Task: estimate the WC result for Nb₂ZnC [P6₃/mmc] (ε_biax = -1% in the (101̄0) plane).
Answer: electronic DOS in a window of about ±0.2 eV centered on the Fermi energy 0.382 states/eV per atom, energy difference ΔE with respect to the unstrained lattice 2.750 meV per atom and mean in-plane stress (negative in compression) -3.058 GPa

Q: What does r2SCAN+rVV10 give for V₃W₅ [Im3̄m] (ε_biax = +1.5% in the (110) plane)?
A: The electronic DOS in a window of about ±0.2 eV centered on the Fermi energy is 0.566 states/eV per atom, the energy difference ΔE with respect to the unstrained lattice is 8.816 meV per atom and the mean in-plane stress (negative in compression) is 5.939 GPa.